Simulation summary

Crystal & Symmetry & Functional & Result \\
\hline
SnP$_2$S$_6$ & R3, #146 & r2SCAN+rVV10 & density of states effective mass for electrons 0.52 m₀; N$_C$ (300 K) 9.4e+18 cm⁻³; ΔE to next CB 2.20 eV; m$_h$ 1.2 m₀; valence-band density-of-states effective mass 4.6 m₀; effective density of states in the valence band at 300 K 2.5e+20 cm⁻³ \\
Cs3CaHg2Cl9 & P-3m1 & r2SCAN+rVV10 & density of states effective mass for electrons 0.30 m₀; N$_C$ (300 K) 4.2e+18 cm⁻³; ΔE to next CB 2.91 eV; m$_h$ 1.7 m₀; valence-band density-of-states effective mass 5.6 m₀; effective density of states in the valence band at 300 K 3.3e+20 cm⁻³ \\
U3Pd3Sb4 & I-43d & r2SCAN meta-GGA & density of states effective mass for electrons 11 m₀; N$_C$ (300 K) 9.3e+20 cm⁻³; ΔE to next CB (same spin) 0.00 eV; m$_h$ 3.0 m₀; valence-band density-of-states effective mass 4.0 m₀; effective density of states in the valence band at 300 K 2e+20 cm⁻³ \\
NaMn(CO$_3$)(PO$_4$) & P2$_1$, #4 & r2SCAN+U & density of states effective mass for electrons 7.8 m₀; N$_C$ (300 K) 5.5e+20 cm⁻³; ΔE to next CB (same spin) 0.06 eV; m$_h$ 6.4 m₀; valence-band density-of-states effective mass 9.1 m₀; effective density of states in the valence band at 300 K 6.9e+20 cm⁻³ \\
C$_8$H$_{20}$Cl$_4$MoO$_2$ & P2$_1$/c, #14 & r2SCAN+rVV10 & density of states effective mass for electrons 6.2 m₀; N$_C$ (300 K) 3.9e+20 cm⁻³; ΔE to next CB (same spin) 0.00 eV; opposite-spin CB edge relative to the overall CB minimum 0.88 eV; valence-band density-of-states effective mass 15 m₀; effective density of states in the valence band at 300 K 1.4e+21 cm⁻³ \\
K2NbBrCl6 & P1 & r2SCAN+rVV10 & density of states effective mass for electrons 7.4 m₀; N$_C$ (300 K) 5e+20 cm⁻³; ΔE to next CB 0.02 eV; m$_h$ 15 m₀; valence-band density-of-states effective mass 16 m₀; effective density of states in the valence band at 300 K 1.7e+21 cm⁻³ \\
LaHCl2 & R3m & r2SCAN+rVV10 & density of states effective mass for electrons 11 m₀; N$_C$ (300 K) 9.2e+20 cm⁻³; ΔE to next CB 0.10 eV; m$_h$ 3.2 m₀; valence-band density-of-states effective mass 11 m₀; effective density of states in the valence band at 300 K 8.6e+20 cm⁻³ \\
Na$_3$Bi$_2$VSe$_6$ & C2/m, #12 & r2SCAN+rVV10 & density of states effective mass for electrons 4.7 m₀; N$_C$ (300 K) 2.6e+20 cm⁻³; ΔE to next CB (same spin) 0.98 eV; opposite-spin CB edge relative to the overall CB minimum 1.21 eV; m$_h$ 0.87 m₀; valence-band density-of-states effective mass 0.97 m₀ \\
Ba$_2$CuCr$_2$F$_{14}$ & C2/c, #15 & r2SCAN+U & density of states effective mass for electrons 11 m₀; N$_C$ (300 K) 9.2e+20 cm⁻³; ΔE to next CB (same spin) 0.00 eV; opposite-spin CB edge relative to the overall CB minimum 2.01 eV; valence-band density-of-states effective mass 13 m₀; effective density of states in the valence band at 300 K 1.1e+21 cm⁻³ \\
CsAuH$_4$ & C2/c, #15 & r2SCAN meta-GGA & density of states effective mass for electrons 2.3 m₀; N$_C$ (300 K) 8.9e+19 cm⁻³; ΔE to next CB 0.71 eV; m$_h$ 1.3 m₀; valence-band density-of-states effective mass 1.4 m₀; effective density of states in the valence band at 300 K 4.1e+19 cm⁻³ \\
RbTlNiBr$_4$ & P2$_1$/m, #11 & r2SCAN+U+rVV10 & density of states effective mass for electrons 13 m₀; N$_C$ (300 K) 1.2e+21 cm⁻³; ΔE to next CB (same spin) 0.00 eV; m$_h$ 2.4 m₀; valence-band density-of-states effective mass 3.2 m₀; effective density of states in the valence band at 300 K 1.5e+20 cm⁻³ \\
Ca$_3$Al$_2$P$_4$ & C2/c, #15 & r2SCAN meta-GGA & density of states effective mass for electrons 1.0 m₀; N$_C$ (300 K) 2.6e+19 cm⁻³; ΔE to next CB 0.14 eV; m$_h$ 0.44 m₀; valence-band density-of-states effective mass 0.52 m₀; effective density of states in the valence band at 300 K 9.3e+18 cm⁻³ \\